Computed values

crystal; space group; theory; energy spacing of the two uppermost valence bands [eV]
KSb2Cl7; P-1; r2SCAN+rVV10; 0.00